In2O3 glass, reaction In-O + NH3 → In-NH2 + H-O of one molecule with one In-O bond, at one 2.1 Å bond picked for a low transition state, with the attacked In bonded to 5 O, and the leaving O to 4 In at angles of 109°, 122° and 123° to the bond, in the product; r2SCAN+rVV10 (remark: a learned potential made the glass; other bonds change too); Bader effective charge of the In being attacked: 1.89 e; Bader charge q(O) of the leaving atom: -1.33 e; partial charge (Bader) on the molecule's N: -1.45 e; Bader charge on the transferred H atom: 0.62 e